{"compound": "cubic GaLi3", "space_group": "Fm-3m, cubic", "system": "-3.6% isotropic strain within the (110) plane", "method": "r²SCAN", "remark": "without LO-TO splitting", "highest-frequency Γ mode without LO–TO splitting [cm-1]": 438}
{"compound": "CuPdP", "space_group": "F-43m", "method": "rMS-RPBEl", "heat of formation [eV per atom]": -0.18}
{"compound": "triclinic Cl3CuF3LiSr", "space_group": "P1, triclinic", "method": "r²SCAN", "remark": "not the ground state", "frequency of the highest optical mode at Γ in the computed cell [cm-1]": 441.2, "highest spin moment of any atom [μB]": 1.008}
{"compound": "trigonal HfS2Se4Zr2", "space_group": "P3m1, trigonal", "system": "P = 6 GPa", "method": "MS1", "theoretical lowest direct band-gap energy E_dir [eV]": 1.031}
{"compound": "In4AlAsBi4", "space_group": "R3m", "method": "PBEsol", "elastic stiffness coefficient c44 [GPa]": 14.66, "Poisson's ratio ν_H in the Hill approximation": 0.327, "v_L (polycrystal) [km/s]": 2.996, "transverse sound velocity v_t of the polycrystalline aggregate [km/s]": 1.518, "Θ_D (elastic) [K]": 155.3}
{"compound": "monoclinic BiLaLi2Se4", "space_group": "P2/m, monoclinic", "method": "PET-MAD-S 1.6+D3(BJ) (machine-learned potential)", "Voigt–Reuss–Hill shear modulus [GPa]": 23.53, "VRH Young's modulus [GPa]": 59.52, "Poisson's ratio ν_H in the Hill approximation": 0.265, "v_L (polycrystal) [km/s]": 3.564, "transverse sound velocity v_t of the polycrystalline aggregate [km/s]": 2.016, "Θ_D (elastic) [K]": 230.5}
{"compound": "rhombohedral ordered PbGeS0.5Te1.5", "space_group": "R3m, rhombohedral", "method": "r2SCAN+rVV10", "average volume per atom [Å3/atom]": 28.8}
{"compound": "monoclinic ordered CsBeBr2.5Cl0.5", "space_group": "Cm, monoclinic", "method": "r²SCAN", "average volume per atom [Å3/atom]": 33.2}
{"compound": "trigonal C5Mo2NbW2", "space_group": "P3m1, trigonal", "method": "PBEsol", "incompressibility [GPa]": 365}
{"compound": "GaAl3AsP3", "space_group": "P3m1", "method": "r2SCAN+SOC", "theoretical E_gap [eV]": 1.63}
{"compound": "cubic AlIr4Sc3", "space_group": "Im-3m, cubic", "method": "TPSS", "remark": "doubtful: it includes the strain energy of another functional's geometry", "heat of formation [eV per atom]": -0.99}
{"compound": "tetragonal BCaCu3", "space_group": "P4mm, tetragonal", "method": "r²SCAN", "heat of formation [eV per atom]": -0.06}
{"compound": "NiPtB2", "space_group": "I-4m2", "system": "at 4.5 GPa", "method": "HSE06", "theoretical E_gap [eV]": 0.00}
{"compound": "orthorhombic BaCaF6Sr", "space_group": "Imm2, orthorhombic", "method": "HSE06", "theoretical lowest direct band-gap energy E_dir [eV]": 8.890}
{"compound": "tetragonal Al2MnTe4", "space_group": "I-42m, tetragonal", "method": "HISS", "average volume per atom [Å3/atom]": 31.8}
{"compound": "ZnAlAsSe", "space_group": "R3m", "method": "PET-OMAD-S (machine-learned potential)", "incompressibility [GPa]": 65}